Simulation summary

monoclinic HfO2 [P2_1/c, No. 14], hafnium-site palladium (PdHf), charge +1, spin 1/2, about C1 symmetry, nucleus: O with 1 Pd at 1.97 Å and 3 Hf at 2.16 to 2.30 Å, 3.97 Å from the atom with the most spin; HSE06 hybrid DFT; ¹⁷O HFC principal value Aii (lowest in magnitude): -0.05 MHz; ¹⁷O A-tensor eigenvalue of intermediate magnitude: 2.73 MHz; largest-magnitude principal value of the ¹⁷O hyperfine tensor: 9.83 MHz; core-polarization contribution to the ¹⁷O isotropic hyperfine coupling constant: -1.43 MHz
α-Al2O3, copper–nitrogen defect pair (Cu_{i}–N_{O}), charge +1, spin 1/2, about C1 symmetry, nucleus: O with 4 Al at 1.91 to 2.08 Å and 1 Cu at 1.96 Å, 1.96 Å from the atom with the most spin; HSE06 hybrid DFT; ¹⁷O HFC principal value Aii (lowest in magnitude): -20.0 MHz; ¹⁷O A-tensor eigenvalue of intermediate magnitude: -20.0 MHz; largest-magnitude principal value of the ¹⁷O hyperfine tensor: -52.0 MHz; core-polarization contribution to the ¹⁷O isotropic hyperfine coupling constant: 7.88 MHz
HfZrO4 [Pc], N on O's site next to Si on Hf's site, polar orthorhombic phase, Hf and Zr in alternate (001) planes, charge 0, spin 1/2, on the O site with 2 Hf and 1 Zr at a mean 2.11 Å, about C1 symmetry, nucleus: O with 2 Zr at 2.01 to 2.15 Å and 1 Hf at 2.17 Å, 2.91 Å from the atom with the most spin; HSE06 hybrid DFT (remark: this charge is never the stable one); ¹⁷O HFC principal value Aii (lowest in magnitude): -3.22 MHz; ¹⁷O A-tensor eigenvalue of intermediate magnitude: -3.32 MHz; largest-magnitude principal value of the ¹⁷O hyperfine tensor: -11.5 MHz; core-polarization contribution to the ¹⁷O isotropic hyperfine coupling constant: 2.03 MHz
baddeleyite (ZrO2), nitrogen–fluorine defect pair (NO–FO), charge +1, spin 1/2, on the O site with 3 Zr at a mean 2.09 Å and the O site with 3 Zr at a mean 2.09 Å, about C1 symmetry, nucleus: O with 3 Zr at 2.05 to 2.19 Å, 2.8 Å from the atom with the most spin; HSE06 hybrid DFT (remark: this charge is never the stable one); ¹⁷O HFC principal value Aii (lowest in magnitude): -4.31 MHz; ¹⁷O A-tensor eigenvalue of intermediate magnitude: -4.60 MHz; largest-magnitude principal value of the ¹⁷O hyperfine tensor: -19.9 MHz; core-polarization contribution to the ¹⁷O isotropic hyperfine coupling constant: 4.13 MHz